DFT results

GGA-PBEsol gives LaRuSn (No. 129) a bulk modulus of 74 GPa.
GGA-PBEsol gives CaSnS3 (No. 63) a bulk modulus of 66 GPa.